Formula  Space group  Case  Theory  Remark  Result
Y2ScGa6  P6/mmm, no. 191  (10-10) surface, 19.0 Å thick film  PBEsol  -  work function 4.22 eV
Ti3Ni2  P4/mmm  -  PET-OMat-S (machine-learned potential)  -  volume 14.3 Å³/atom
CsLiCdO2  C2/m, no. 12  -  M06  -  computed band gap 3.48 eV
MgBeSnPbAs4  I-4, no. 82  -  r2SCAN  -  bulk modulus 57 GPa
La3Al4  Immm  -  PET-MAD-S 1.6 (machine-learned potential)  doubtful: it relaxed to a cell whose proportions differ from the given one's by over 8%  volume 27.0 Å³/atom
paramontroseite vanadium dioxide  -  substitutional Fe impurity at the vanadium site, 1/8 substitution  r²SCAN+rVV10  -  density of states within about 0.4 eV of the Fermi level 0.450 states/eV per atom; spin polarisation near the Fermi level 48.35 %; net spin moment of the cell 10.92 μB; largest spin moment on one atom 3.908 μB
ZrCuGe  Pnma, no. 62  -  HSE06  doubtful: it includes the strain energy of another functional's geometry  energy of formation -0.67 eV/atom
delafossite ScCuO2  R-3m  Ta substituting for Sc, 1 in 7  MGGAC  doubtful: the moment doesn't fit the electron count, so bands are partly filled on this k-mesh  net spin moment of the cell 0.978 μB; largest spin moment on one atom 0.699 μB